[r²SCAN] monoclinic Ra4CmIr3O12 (C2/m): formation energy from the elements = -2.1 eV per atom
[r²SCAN] Ni2Cu3In (P6/mmm): mean Bader basin volume V_Bader of Ni = 12.3 Å^3, mean Bader basin volume V_Bader of Cu = 12.4 Å^3, mean Bader basin volume V_Bader of In = 17.5 Å^3
[r²SCAN] monoclinic intermetallic CaMg11Rh (C2/m): Re ε_r at 633 nm wavelength = -16, imaginary part of the relative permittivity at 633 nm = 15
[r²SCAN] BaScCo4P4 (P4/mmm): logarithmic volume derivative of the magnetic moment = 2.72, bulk modulus (K) = 110 GPa
[r²SCAN] trigonal strontium copper tantalum oxide (Sr3Cu2TaO9) (P-3m1): incompressibility = 158 GPa
[r²SCAN] orthorhombic dysprosium cobalt silicide (DyCoSi2) (Cmcm): N_5d(E_F) of Dy in states/(eV·Dy atom) = 0.47, N_3d(E_F) of Co in states/(eV·Co atom) = 0.68, N_3p(E_F) of Si in states/(eV·Si atom) = 0.20
[r²SCAN+rVV10] Sc5Bi4 (I4/m): N_3d(E_F) of Sc in states/(eV·Sc atom) = 0.78, N_6s(E_F) of Bi in states/(eV·Bi atom) = 0.003, N_6p(E_F) of Bi in states/(eV·Bi atom) = 0.059
[r²SCAN] trigonal calcium palladium tin phosphide (Ca3Pd4Sn2P2) (P-3m1): colour parameter L* = 75, a* coordinate in CIELAB color space = -3, CIELAB b* = -4, CIELAB chroma = 5
[r²SCAN] orthorhombic intermetallic V2Mo5Cr (Pbam): magnetic moment per atom = 0.0 μ_B/atom
[r²SCAN+U] orthorhombic VOF (Pnma): shortest V–O bond length = 2.01 angstrom, shortest V–F bond length = 2.08 angstrom
[r²SCAN] monoclinic intermetallic Sr3GaAl3 (C2/m): avg. Bader charge (Sr) = 1.28 e, avg. Bader charge (Ga) = -1.85 e, avg. Bader charge (Al) = -0.66 e
[r²SCAN] trigonal strontium palladium vanadium oxide (SrPdV2O8) (P-3m1): effective mass of electrons in the (001) plane = 9.0 m₀, effective mass of electrons along the crystallographic c axis = 15 m₀
[r²SCAN shifted to the HSE06 gap] rhombohedral sodium strontium vanadium oxide (Na2SrV2O7) (R32): photon energy at which the direct absorption coefficient reaches 1 μm⁻¹ = 5.19 eV, theoretical E_onset − E_g = 0.02 eV, photon energy at which the direct absorption coefficient reaches 10 μm⁻¹ = 5.19 eV, linear absorption coefficient (direct transitions, 589 nm) = 0.00 per μm, limiting efficiency of a 0.5-micrometre-thick solar cell based on the direct absorption spectrum = 0.0 %
[r²SCAN] tetragonal intermetallic Ag2RhGa (P4/mmm): avg. Bader charge (Ag) = -0.04 e, avg. Bader charge (Rh) = -0.40 e, avg. Bader charge (Ga) = 0.48 e
[r²SCAN] tetragonal intermetallic CrRhPd2 (P4/mmm): N_3d(E_F) of Cr in states/(eV·Cr atom) = 1.07, N_4d(E_F) of Rh in states/(eV·Rh atom) = 1.73, N_4d(E_F) of Pd in states/(eV·Pd atom) = 0.90
[HSE] trigonal CsLu(SeO4)2 (P-3): theoretical E_gap = 6.2 eV